Calculated properties

monoclinic RbZnInAs2 (C2/m), Cd-on-Zn substitution (CdZn), 1 out of 6 by MACE-MPA-0 (machine-learned potential) → substitutional energy 0.19 eV
tetragonal Hf2Pd9Bi (P4/mmm) by r2SCAN → electronic density of states near the Fermi level (within about 0.4 eV) 0.317 states/eV per atom
orthorhombic InAu3Sn (Pmmn), (100) face, film 11.1 angstroms in thickness by PBEsol+D3(BJ) (remark: doubtful: it includes the strain energy of another functional's geometry) → E_surf 1.33 J m-2
rhombohedral MnPt3O8 (R-3m), 2D form, 2 layers thick by rVV10 (remark: not the ground state) → cleavage energy 0.48 J m-2
monoclinic LiFeSn2O6 (C2/c), (001) face, film 11.0 angstroms in thickness by r2SCAN+rVV10 (remark: not the ground state) → ionisation energy 6.79 eV
orthorhombic RbNa2SbO4 (I222) by r2SCAN → CBM effective mass 0.46 m₀
orthorhombic Ir3Co (Imm2), Mn-on-Co substitution (MnCo), 1 out of 9 by r2SCAN (remark: doubtful: it includes the strain energy of another functional's geometry) → substitutional energy -0.48 eV
MgCu2SiTeS3 (Pmn21) by HSE06 → computed E_gap 2.32 eV
TiIrO4 (I41md), (110) surface, 6.9 Å film by r2SCAN+rVV10 → computed E_gap 0.00 eV
Ni6InSn (P-6m2), Au substituting for Ni (site 2 of 2), 1 in 18 by HSE06 (remark: doubtful: it includes the strain energy of another functional's geometry) → substitutional energy 0.20 eV
tetragonal Ru5Pt4 (I4/mmm) by PBEsol → electronic density of states near the Fermi level (within about 0.4 eV) 0.941 states/eV per atom
rhombohedral W3Te4 (R-3) by HSE06 (remark: doubtful: it includes the strain energy of another functional's geometry) → formation enthalpy -0.07 eV per atom
scheelite-type BaWO4 (I41/a), Lu substituting for Ba, 1 in 4 by r2SCAN (remark: doubtful) → cell spin magnetic moment 1 μB
TiSi3C4 (Cm) by r2SCAN+D3(BJ)-ATM → formation enthalpy -0.27 eV per atom
ZrTi3C2Se2 (P3m1), V substituting for Ti (site 3 of 3), 16.7% V by r2SCAN → cell parameter a 3.317 Å, c lattice constant 11.77 Å, average distance from the impurity site to the 3 nearest atoms 2.131 Å, relative change in volume per atom -1.192 %
monoclinic K4CuAgSbBi (Cm) by PBEsol → directionally averaged hole effective mass (harmonic mean) 1.317 m₀, modulus of rigidity (Hill average) 8.88 GPa, polycrystalline Young's modulus (Hill) 22.97 GPa, maximum zone-centre vibrational frequency of the computational cell 224.4 cm^-1, energy relative to the composition-weighted average of K4Cu2SbBi and K4Ag2SbBi in their Amm2 forms 1.736 meV/atom, Poisson's ratio (Hill) 0.293